Simulation summary

According to r2SCAN+U, Ni9O10 [P4/m] has a crystal density of 6.40 g/cm3 and a N(E_F) of 0.29 per eV per atom.
At the r2SCAN level, LiPPd2 [Fm-3m] shows a crystal density of 7.99 g/cm3, a cohesive energy (E_coh) of 3.80 eV/atom and a N(E_F) of 0.475 per eV per atom.
At the PBEsol level, In6Rh [Pmn21] shows a crystal density of 7.93 g/cm3 and a N(E_F) of 0.38 per eV per atom.
At the r2SCAN level, Pb2Sn3Te5 [R3m] shows a crystal density of 6.93 g/cm3 and a cohesive energy (E_coh) of 3.03 eV/atom.
According to r2SCAN, Cr3NRh [Pm-3m] has a crystal density of 7.48 g/cm3, an energy relative to the most stable decomposition products of 69 meV atom⁻¹, a cohesive energy (E_coh) of 4.47 eV/atom and a N(E_F) of 0.74 per eV per atom.
At the r2SCAN level, MgNbO3 [P-1] shows a crystal density of 4.95 g/cm3 and a cohesive energy (E_coh) of 6.19 eV/atom.
At the r2SCAN level, FeHfIr2 [Fm-3m] shows a crystal density of 16.55 g/cm3, an energy relative to the most stable decomposition products of 168 meV atom⁻¹, a cohesive energy (E_coh) of 6.85 eV/atom and a N(E_F) of 0.90 per eV per atom.
According to r2SCAN, Ca2CuFeO3S [P4/nmm] has a crystal density of 4.30 g/cm3, an energy relative to the most stable decomposition products of 15 meV atom⁻¹ and a cohesive energy (E_coh) of 5.14 eV/atom.